Computed values

crystal	system	functional	hole mass (harmonic mean over directions) [m_e]	energy relative to the unstrained cell [meV/atom]	uniaxial stress, positive in tension [GPa]
rutile-type silica	ε_[110] = -3.6%, uniaxial	PBEsol	1.153	20.78	-24.00